Computed values

compound	symmetry	theory	remark	highest Γ-point phonon frequency [cm⁻¹]
InGa3P3As	Amm2	HSE	without LO-TO splitting	365
Ca-Cd-Ga compound CaCdGa3	I-4m2	LDA	without LO-TO splitting	260